First-principles data

According to DD-RSH-CAM, scandium zirconium tantalum oxide (ScZrTaO6) (P42nm, #102) (pressure: 20 GPa) has a theoretical band gap of 6.1 eV.

According to rVV10, C10H8Cl2AgI2N2 (P-1) (remark: doubtful: a missing or small moment may come from starting with too little spin, or none) has a theoretical band gap of 0.0 eV.

At the HSE06 level, barium tin oxide (BaSnO3) (P4/mmm, #123) (keeping the BaTiO3 lattice) shows a theoretical band gap of 4.0 eV. As measured, unstrained BaSnO3 (perovskite, Pm-3m) has a band gap of 3.1 eV.

At the M05-2X level, cesium lithium cadmium selenide (CsLiCdSe2) (P2/m, #10) shows a theoretical band gap of 5.2 eV.

According to DD-r2SCANH, C2H7N3S2 (P-1) has a theoretical band gap of 3.6 eV.

At the HSE12s level, intermetallic RhPd4Zn5 (P4/mmm, #123) shows a theoretical band gap of 0.0 eV.

At the HSE06 level, intermetallic SrCu3 (R-3m, #166) shows a theoretical band gap of 0.0 eV.

At the PBEsol level, NiCuAsO (P4/nmm, #129) shows a theoretical band gap of 0.0 eV.

According to HISS+SOC, Ca2Pt2GaSn3 (Cm) (at 1.5 GPa) has a theoretical band gap of 0.0 eV.

At the PBEsol level, intermetallic CrCoPt6 (P4mm, #99) ((001) in-plane biaxial strain of +2%, no out-of-plane cell relaxation) shows a theoretical band gap of 0.0 eV.

At the HSE06 level, NbAl3 (Pm-3m) shows a theoretical band gap of 0.0 eV. Measurements on NbAl3 (tI8 (Al3Ti type), I4/mmm) find a band gap of 0 eV (a metal, no gap).

At the PBEsol level, Cu2O (Fd-3m) shows a theoretical band gap of 1.1 eV. Experiment gives Cu2O (Pn-3m) a band gap of 2.1 eV (298 K).

At the HSEsol level, potassium nitride (KN3) (R-3m, #166) shows a theoretical band gap of 5.5 eV.

According to HSE06+D3(BJ), hafnium platinum sulfide (HfPtS4) (P1, #1) has a theoretical band gap of 1.8 eV.

According to PBEsol, NbPt3 (P21/m) (-3.6% biaxial strain in the (010) plane, other dimensions held) has a theoretical band gap of 0.0 eV.

At the mTASK level, AuSi6F5 (Cmcm, #63) shows a theoretical band gap of 0.6 eV.